PET-OMat predicts that TiMnCo (space group Imma) (temperature: 1600) has a spread in axial thermal expansivity (largest minus smallest) from 300 to 1600 K, by molecular dynamics with a foundation-model potential of 9.6 ppm/°C.